Simulation summary

According to HSE, Zn4SSePo2 (space group I-42m) (under uniaxial strain of +2% in the [110] direction) has a calculated energy band gap of 0.90 eV. According to N12, SbAl2B2As5 (space group R3m) has a DOS near E_F (about ±0.2 eV) of 0.399 states/eV per atom. At the GGA-PBEsol level, PdCo5Fe (space group R3m) (-2.4% [11-20] uniaxial strain, lateral dimensions fixed) shows a magnetic moment per atom of 1.56 μB/atom. At the SCAN+rVV10 level, PbCs2Te2 (space group Ibam) (ε_biax = +2.4% in the (001) plane, all other strains zero) shows a calculated direct gap E_g,dir of 1.772 eV.